Within PBEsol+DMFT, the (1 0 0) FeLaRuSi2 surface (I-4m2, No. 119) (d_slab = 8.2 Å) is found to have a long-time d-shell moment in the paramagnet (maximum over sites) of 1.948 μB and a maximum instantaneous local moment of a d shell of 2.340 μB. The (101) surface of KRh2As2 (I4/mmm) (11.4 Å film) was studied in HSE06, where its computed bandgap equals 0.00 eV. A cobalt-on-lead substitution (Co(Pb)) (site 1 of 2) in red lead (Pbam, No. 55) (substitution level 1/12) was studied in PBEsol, where its total magnetization of the cell equals 0.996 μB and its largest atomic spin magnetic moment equals 0.672 μB. Ca3Co4Ga2 (C2/m, No. 12) was studied in PBEsol, where its unit cell dimension a equals 10.32 Å, its unit-cell edge length b equals 4.087 Å, its lattice constant c equals 7.976 Å, its D_calc equals 5.052 g cm⁻³, its mean nearest-neighbour distance equals 2.534 Å and its lattice angle β of the conventional cell equals 104.5 °. Within r²SCAN, Nb substituting for Hf in HfPd4Al3 (R-3m) (1 in 4) is found to have a substitution energy of 1.35 eV. Within PET-OMat-S (machine-learned potential), Mn3S4Sc (Pm-3m, No. 221) (remark: not the ground state) is found to have a v_t (polycrystal) of 3.266 km/s and a Debye temperature from elastic constants of 418.8 K. Within PBEsol, the (10-11) Co2Ni3 surface (R-3m, No. 166) (d_slab = 8.4 Å) is found to have a density of states within about 0.2 eV of the Fermi energy of 1.283 states/eV per atom, a near-E_F spin polarization of -75.80 % and a largest atomic spin magnetic moment of 1.886 μB. Within r²SCAN, the (0 1 0) gallium tantalate surface (Pna2_1, No. 33) (d_slab = 4.6 Å) is found to have an E_surf of 1.76 J m⁻². Within r²SCAN, a 2D slab of NaCN4H3O (Pmma, No. 51) (2 ML) is found to have an electron affinity of 1.78 eV. the (1 0 0) GePt8 surface (I4/mmm, No. 139) (d_slab = 8.3 Å) was studied in r²SCAN, where its density of states within about 0.2 eV of the Fermi energy equals 1.211 states/eV per atom. Within r2SCAN+rVV10, a gallium-on-tin substitution (Ga(Sn)) in Ba2O6SnZr (Fm-3m, No. 225) (substitution level 1/4) is found to have a substitution energy of 2.07 eV. Within MACE-MPA-0 (machine-learned potential), a neutral boron interstitial (B(i)) in Cu4Pt3 (R3, No. 146) (28-atom cell, Pt-rich growth conditions) is found to have an E_form of 0.28 eV. Experiment gives AgCl (Fm-3m) a band gap of 3.25 eV (indirect). AgCl (R3m) was studied in HSE06, where its computed widest band gap in the vicinity of the Fermi level equals 2.715 eV and its computed E_LUMO − E_HOMO equals 2.715 eV. The (010) surface of Cu2CdGeS3Se (Cm) (7.8 Å film) was studied in LDA (remark: doubtful: it includes the strain energy of another functional's geometry), where its E_surf equals 0.73 J m⁻². Within HSE06, Rh6BSn4 (P63/mmc) is found to have a density of states within about 0.4 eV of the Fermi energy of 0.180 states/eV per atom. Cu4Mg5Zn (P4/mmm, No. 123) was studied in MACE-MPA-0 (machine-learned potential), where its lowest zone-center optical phonon frequency (negative if imaginary) equals 66.07 cm^-1.